r2SCAN+rVV10 run on NdTaO4 in Cmc21 finished: bulk modulus = 143 GPa
r2SCAN run on BaCuAs in P-6m2 finished: energy of formation = -0.90 eV/atom
HSE06 run on K2LiLaBi2 in P-4m2 finished: computed band gap = 1.42 eV
r2SCAN+U run on AgMnF3 in I4/mcm finished: largest atomic moment = 4.21 μB, magnetisation = 0.00 T, lead of parallel spins over the best other order = -28 meV per magnetic atom
r2SCAN+rVV10 run on Mo2Sb3Se4 in P3, nonmagnetic calculation finished: computed least direct gap = 0.62 eV
rev-vdW-DF2 run on MoSCl in F-43m finished: energy of formation = -1.03 eV/atom
r2SCAN+rVV10 run on Bi4SnTe7 in P3m1 finished: volume = 34.5 Å³/atom
PBE run on Sr2YSbO6 in P21/c finished: computed least direct gap = 3.80 eV